compound  symmetry  system  functional  bulk elastic modulus [GPa]
Hf2Nb2C2SeS  P-6m2  1 + 1 superlattice  PET-OMAD-S (machine-learned potential)  177
ordered AlGaSe1.5S0.5Te  Cm  superlattice period 1 + 1  SevenNet-l3i5 (machine-learned potential)  24
ordered TaVGe0.5Si0.5  P4mm  -  SevenNet-0 (machine-learned potential)  178
Sc8FeRuCo2  P21212  superlattice period 2 + 2  PET-OMat-S (machine-learned potential)  84
Ag2AlFeS4  I-4  -  SevenNet-l3i5 (machine-learned potential)  55
LiCaCl3  R3c  -  MACE-MPA-0 (machine-learned potential)  12